We ran LAK on r2SCAN geometries on InGaZnO4 (R3m) doped with tungsten to 7.7×10²⁰ atoms/cm³ (6.25% of the gallium sites) (Ga and Zn in separate layers, periodic neutral dopants, undoped r2SCAN lattice, site symmetry 3m, no SOC) (remark: not checked against measurements; another form is close in energy, and other methods may prefer it) and found that its mean energy of the second-lowest minority-spin tungsten d level in the conduction band above the valence band maximum is 4.99 eV, its energy of the bottom of the second-lowest minority-spin tungsten d level in the conduction band above the valence-band maximum is 4.77 eV, its highest energy of the second-lowest minority-spin tungsten d level in the conduction band above the valence-band top is 5.15 eV, its occupation of the second-lowest minority-spin W d level in the CB is 0.0 % and its W site share of the second-lowest spin-minority W d resonance in the conduction band is 64 %.